DFT results

Crystal; Symmetry; Case; Theory; Work function [eV]
SrPd3Bi2; C2/m; (100) surface; r2SCAN; 4.09